We ran r2SCAN+U on SrCo$_{2}$As$_{2}$O$_{8}$ in R-3, #148 and found that its u$_{rms}$,∥c(O, 298 K) is 0.105 Å and its u$_{rms}$,⊥c(O, 298 K) is 0.098 Å.
We ran r2SCAN + spin-orbit coupling on electrons in In2GeSe in I-42d (remark: The undoped crystal's own electrons and holes change the coefficient by 10 μV/K or more up to 10¹⁸ per cm³ at 600 K and up to 10¹⁸ at 900 K, and the second set's often at heavier doping and lower temperature too. Those values hang on the gap, and on giving electrons and holes the same relaxation time. r2SCAN usually makes a gap too narrow. HSE06 gives these bands a gap of 0.43 eV) and found that its Seebeck coefficient at 600 K and a carrier concentration of 1e+18 cm⁻³ is -116 μV/K and its Seebeck coefficient at 600 K and a carrier concentration of 1e+19 cm⁻³ is -67 μV/K.
When CuYSe$_{2}$ in P3m1, #156 is calculated with r2SCAN, the electronic dielectric constant is 8.57, the lattice contribution to the permittivity ε$_{latt}$ is 6.35, the refr. index is 2.93, the Δn is 0.059, the normal-incidence reflectance below the band gap is 0.241 and the electronic polarizability α$_{e}$ is 15.8 Å³ per formula unit.
When CuAsO$_{2}$ in C2, #5 is calculated with r2SCAN (remark: signs depend on the cell's orientation), the piezoelectric matrix element d$_{34}$ (strain-charge form) is -1.1 pC/N and the piezoelectric matrix element d$_{36}$ (strain-charge form) is -1.2 pC/N.
We ran PBEsol on HSE06 bands + spin-orbit coupling on conduction electrons in chalcopyrite-type ZnGeP$_{2}$ (remark: The power factor isn't converged with the carriers' mesh of wavevectors) and found that its transport effective mass along the a axis at 300 K is 0.46 m_0 and its c-axis conductivity mass at 300 K is 0.30 m_0.
We ran r2SCAN+rVV10 on ZnAg$_{2}$GeTe$_{4}$ in I-4, #82 (absolute temperature 300 K) and found that its third- to second-order force ratio F$_{3}$/F$_{2}$ in percent at classical thermal displacements is 23, its percent 4-phonon contribution to τ⁻¹ of heat-carrying phonons is 27 and its tunnelling contribution as a percentage of thermal conductivity is 7.
We ran r2SCAN+rVV10 on SnGeSe2 in Pmn21 (at 300 K) and found that its lattice heat conductivity is 2.3 W/(m·K), its isotopically pure κ$_{ph}$ is 2.4 W/(m·K), its lattice thermal conductivity κ$_{L}$ for 100 nm grains is 1.8 W/(m·K), its phononic thermal diffusivity is 1.5 mm²/s, its isochoric heat capacity per unit volume is 1.58 MJ/(m³ K) and its heat-capacity-weighted anharmonic phonon linewidth as a percentage of frequency is 1.4.
When AlPS4 in I222 is calculated with r2SCAN+rVV10, the average self-force constant of Al is 219 N/m, the average self-force constant of P is 384 N/m and the average self-force constant of S is 174 N/m.
We ran r2SCAN + spin-orbit coupling on electrons in Ga2SbP in P-4m2 (remark: The undoped crystal's own electrons and holes change the coefficient by 10 μV/K or more up to 10¹⁸ per cm³ at 600 K and up to 10¹⁹ at 900 K, and the second set's often at heavier doping and lower temperature too. Those values hang on the gap, and on giving electrons and holes the same relaxation time. r2SCAN usually makes a gap too narrow. HSE06 gives these bands a gap of 0.68 eV) and found that its Seebeck coefficient at 600 K and a carrier concentration of 1e+18 cm⁻³ is -392 μV/K, its Seebeck coefficient at 600 K and a carrier concentration of 1e+19 cm⁻³ is -246 μV/K and its Seebeck coefficient at 600 K and a carrier concentration of 1e+20 cm⁻³ is -112 μV/K.
We ran r2SCAN + spin-orbit coupling on Y3O3S in R-3 (remark: The undoped crystal's own electrons and holes change the coefficient by 10 μV/K or more up to 10¹⁸ per cm³ at 600 K and up to 10¹⁹ at 900 K, and the second set's often at heavier doping and lower temperature too. Those values, of which some even have their sign reversed, hang on the gap, and on giving electrons and holes the same relaxation time. r2SCAN usually makes a gap too narrow. HSE06 gives these bands a gap of 1.39 eV) and found that its intrinsic electrical conductivity in the a direction divided by the relaxation time at 600 K is 0.0020 ×10¹⁸ per Ω m s, its intrinsic electrical conductivity in the a direction divided by the relaxation time at 900 K is 0.067 ×10¹⁸ per Ω m s, its intrinsic c-axis conductivity normalised by the relaxation time τ at 600 K is 0.0011 ×10¹⁸ per Ω m s and its intrinsic c-axis conductivity normalised by the relaxation time τ at 900 K is 0.032 ×10¹⁸ per Ω m s.
When K2PbO3 in Pnma (at 300 K) is calculated with r2SCAN, the phonon frequency below which 50% of the heat is carried for a grain size of 100 nm is 51 cm^-1 and the phonon frequency below which 90% of the heat is carried for a grain size of 100 nm is 346 cm^-1.
When MgNiPt2O6 in Cmmm (at 600 K) is calculated with r2SCAN+U, the phonon thermal conductivity along the a axis is 12 W/(m·K), the b-axis lattice thermal conductivity is 9.6 W/(m·K) and the lattice thermal conductivity along the c axis is 17 W/(m·K).
We ran HSE06 + spin-orbit coupling on conduction electrons in BiLuO$_{3}$ in R3c, #161 and found that its Seebeck coefficient at 300 K and a carrier concentration of 1e+18 cm⁻³ is -548 μV/K, its Seebeck coefficient at 300 K and a carrier concentration of 1e+19 cm⁻³ is -351 μV/K, its Seebeck coefficient at 300 K and a carrier concentration of 1e+20 cm⁻³ is -169 μV/K and its Seebeck coefficient at 300 K and a carrier concentration of 1e+21 cm⁻³ is -54 μV/K.
We ran r2SCAN on RuO2F in Pnna (at 300 K) and found that its median heat-carrier speed in the least thermally conductive direction is 1.6 km/s and its median phonon scattering time for heat-carrying modes in the direction of poorest heat conduction is 18 ps.
We ran r2SCAN+rVV10 and r2SCAN on In$_{2}$Mg$_{3}$Se$_{6}$ in R3, #146 and found that its longitudinal e$_{max}$ is 0.36 C/m², its effective d$_{33}$ along the optimum direction is 8.6 pC/N, its highest piezoelectric d constant for shear deformation is 13.3 pC/N, its magnitude of the hydrostatic piezoelectric coefficient d$_{h}$ is 1.7 pC/N, its longitudinal g$_{max}$ is 95.4 mV m/N and its max. thickness-mode k² is 2.3 %.
We ran HSE06 + spin-orbit coupling on conduction electrons in HgKAs in P6$_{3}$/mmc, #194 and found that its Seebeck coefficient at 600 K and a carrier concentration of 1e+18 cm⁻³ is -123 μV/K, its Seebeck coefficient at 600 K and a carrier concentration of 1e+19 cm⁻³ is -168 μV/K and its Seebeck coefficient at 600 K and a carrier concentration of 1e+20 cm⁻³ is -82 μV/K.
When ZrOSe in P2$_{1}$3, #198 is calculated with r2SCAN, the 1D u$_{rms}$(Zr) at 298 K is 0.067 Å, the 1D u$_{rms}$(O) at 298 K is 0.078 Å and the 1D u$_{rms}$(Se) at 298 K is 0.072 Å.
We ran r2SCAN on PON in I212121 and found that its strongest infrared line wavenumber is 1258 cm^-1, its absolute infrared intensity of the most intense band is 1258 km/mol, its sum of IR intensities is 3963 km/mol and its wavenumber of the highest-lying longitudinal polar phonon is 1466 cm^-1.
We ran HSE06 + spin-orbit coupling on Bi$_{4}$Au$_{3}$La$_{3}$ in I-43d, #220 and found that its intrinsic carrier density at 300 K is 3.1e+15 cm⁻³, its intrinsic carrier density at 600 K is 1.2e+18 cm⁻³ and its intrinsic carrier density at 900 K is 1.2e+19 cm⁻³.
When TiMnCa$_{2}$O$_{6}$ in I4/m, #87 is calculated with r2SCAN+U (remark: has imaginary modes), the most imaginary phonon frequency is -95 cm^-1 and the phonon cutoff frequency is 839 cm^-1.
We ran r2SCAN+rVV10 on AgPSe3 in C2/m and found that its 1D u$_{rms}$(Ag) at 0 K is 0.058 Å, its 1D u$_{rms}$(P) at 0 K is 0.051 Å and its 1D u$_{rms}$(Se) at 0 K is 0.050 Å.
When NbP$_{2}$S$_{8}$ in P-4n2, #118 is calculated with r2SCAN, the niobium phonon band centre is 226 cm^-1, the phosphorus phonon band centre is 399 cm^-1 and the sulfur phonon band centre is 258 cm^-1.
When CrIn$_{2}$S$_{4}$ in Imma, #74 (absolute temperature 300 K) is calculated with r2SCAN, the lattice thermal conductivity along the a axis within a single 100 nm grain is 2.6 W/(m·K), the intragrain lattice thermal conductivity along b for a grain size of 100 nm is 2.8 W/(m·K) and the intragranular κ$_{lat}$ along the c axis (grain size 100 nm) is 2.0 W/(m·K).
We ran r2SCAN + spin-orbit coupling on C$_{9}$H$_{9}$Br$_{2}$CuN$_{2}$ in C2/m, #12 (remark: The undoped crystal's own electrons and holes change the coefficient by 10 μV/K or more up to 10¹⁹ per cm³ at 300 K, up to 10²¹ at 600 K and up to 10²¹ at 900 K, and the second set's often at heavier doping and lower temperature too. Those values, of which some even have their sign reversed, hang on the gap, and on giving electrons and holes the same relaxation time. r2SCAN usually makes a gap too narrow. HSE06 gives these bands a gap of 1.19 eV; The holes are so heavy that they may hop rather than move in bands, which the calculation assumes) and found that its thermopower S at 300 K (undoped, direction of third-highest electrical conductivity) is -529 μV/K, its thermopower S at 600 K (undoped, direction of third-highest electrical conductivity) is -230 μV/K and its thermopower S at 900 K (undoped, direction of third-highest electrical conductivity) is -128 μV/K.
We ran r2SCAN on BiVO4 in C2 and found that its strongest infrared line wavenumber is 727 cm^-1, its absolute infrared intensity of the most intense band is 1829 km/mol, its sum of IR intensities is 6824 km/mol and its wavenumber of the highest-lying longitudinal polar phonon is 922 cm^-1.
We ran r2SCAN+rVV10 on Al$_{2}$SeS$_{2}$ in I4$_{1}$md, #109 (absolute temperature 600 K) and found that its third- to second-order force ratio F$_{3}$/F$_{2}$ in percent at classical thermal displacements is 24, its percent 4-phonon contribution to τ⁻¹ of heat-carrying phonons is 24 and its tunnelling contribution as a percentage of thermal conductivity is 7.
When KH$_{3}$PO$_{3}$F in P2$_{1}$/c, #14 is calculated with r2SCAN, the heat capacity per unit mass at constant volume and 298 K is 0.877 J/(g K).
We ran r2SCAN on TaCa$_{2}$Na$_{3}$O$_{6}$ in Fddd, #70 (absolute temperature 600 K) and found that its median mean free path of heat carriers is 20 nm, its median group speed of heat-conducting phonon modes is 3.4 km/s and its median relaxation time τ of the heat carriers is 5.0 ps.
When CdZn4Te4S in Imm2 is calculated with HSE06 + spin-orbit coupling, the intrinsic conductivity per unit relaxation time (σ/τ) at T = 900 K is 4.5e-05 ×10¹⁸ per Ω m s.
When Ba(OH)Br·2H2O in P4/nmm is calculated with r2SCAN+rVV10, the average self-force constant of Ba is 90 N/m, the average self-force constant of O is 435 N/m, the average self-force constant of H is 225 N/m and the average self-force constant of Br is 43 N/m.
We ran r2SCAN on Hg$_{3}$AgSbO$_{6}$ in R-3c, #167 and found that its silver phonon band centre is 64 cm^-1, its mercury phonon band centre is 91 cm^-1, its antimony phonon band centre is 227 cm^-1 and its oxygen phonon band centre is 419 cm^-1.
When the O 1s XPS peak of Gd$_{2}$SrO$_{4}$ in Pnma, #62 is calculated with HSE06, the binding energy relative to the valence band maximum is 526.01 eV.